{"formula": "orthorhombic CsClF2", "sg": "Pnnm", "xc": "SCAN+rVV10", "remark": "doubtful", "conduction-band effective mass [m_0]": 2.83}
{"formula": "RaPtBr6", "sg": "R-3m", "xc": "DFT (PBEsol)", "remark": "doubtful", "conduction-band effective mass [m_0]": 0.34}
{"formula": "LuAlTa2O8", "sg": "P2", "xc": "DFT (PBEsol)", "conduction-band effective mass [m_0]": 2.23}
{"formula": "LuInI6", "sg": "C2", "case": "sheet, 2 layers", "xc": "mBEEF", "remark": "doubtful", "conduction-band effective mass [m_0]": 0.94}
{"formula": "trigonal Nb3TeCl7", "sg": "P-3m1", "case": "isolated sheet, thickness 1 layer", "xc": "HISS", "conduction-band effective mass [m_0]": 2.24}
{"formula": "monoclinic Cu2ZrSTe2", "sg": "C2/m", "xc": "DFT (PBEsol)", "remark": "doubtful: the gap is so narrow that the bands may be inverted", "conduction-band effective mass [m_0]": 1.38}
{"formula": "SrVZnF6", "sg": "P312", "xc": "r2SCAN+rVV10", "conduction-band effective mass [m_0]": 0.58}
{"formula": "trigonal SnP2O6F2", "sg": "P-3", "xc": "DFT-LDA", "conduction-band effective mass [m_0]": 0.82}
{"formula": "KBiSeTe", "sg": "R3m", "xc": "DFT-LDA", "conduction-band effective mass [m_0]": 0.14}
{"formula": "monoclinic ordered Mg0.5Cd0.5Te0.75Se0.25", "sg": "C2", "xc": "r2SCAN meta-GGA", "conduction-band effective mass [m_0]": 0.16}
{"formula": "monoclinic ordered Al0.75Ga0.25SI", "sg": "Cm", "xc": "BEEF-vdW", "conduction-band effective mass [m_0]": 0.56}
{"formula": "monoclinic Pb4Cd3Te2SSe4", "sg": "Cm", "xc": "MS-B86bl", "remark": "doubtful: the gap is so narrow that the bands may be inverted", "conduction-band effective mass [m_0]": 0.24}
{"formula": "tetragonal MgAg2SiTe4", "sg": "I-42m", "xc": "DFT (PBEsol)", "conduction-band effective mass [m_0]": 0.09}
{"formula": "NaH2I", "sg": "P21/m", "xc": "DFT-LDA", "conduction-band effective mass [m_0]": 0.48}
{"formula": "Ga4TaNb3O16", "sg": "C2", "xc": "SG4", "conduction-band effective mass [m_0]": 1.05}
{"formula": "monoclinic CaCu3Si2Ge2O12", "sg": "C2/m", "xc": "optB86b-vdW+U+SOC", "remark": "doubtful", "conduction-band effective mass [m_0]": 5.59}
{"formula": "monoclinic Ta2S5", "sg": "C2/c", "xc": "DFT (PBEsol)", "remark": "doubtful", "conduction-band effective mass [m_0]": 0.49}
{"formula": "In3Al2P5", "sg": "Cm", "xc": "r2SCAN meta-GGA", "remark": "doubtful: two programs disagree under PBEsol", "conduction-band effective mass [m_0]": 0.35}
{"formula": "HfSSe", "sg": "C2/c", "xc": "rev-vdW-DF2", "remark": "doubtful", "conduction-band effective mass [m_0]": 0.49}
{"formula": "Mo2SSeTe2", "sg": "Cm", "case": "sheet, 2 layers", "xc": "rVV10", "remark": "doubtful", "conduction-band effective mass [m_0]": 0.72}
{"formula": "rhombohedral CsRb2Ag3AsP", "sg": "R3m", "xc": "DFT-LDA", "conduction-band effective mass [m_0]": 0.25}
{"formula": "rhombohedral Ir4Sb3AsS4", "sg": "R3", "xc": "r2SCAN meta-GGA", "conduction-band effective mass [m_0]": 0.45}
{"formula": "monoclinic TaNb2VS10", "sg": "Pm", "xc": "r2SCAN+D3(BJ)", "conduction-band effective mass [m_0]": 1.01}
{"formula": "monoclinic ordered Hg0.2Mg0.4Zn0.4Se0.2Te0.8", "sg": "Cm", "xc": "DFT (PBEsol)", "remark": "doubtful: the gap is so narrow that the bands may be inverted", "conduction-band effective mass [m_0]": 0.06}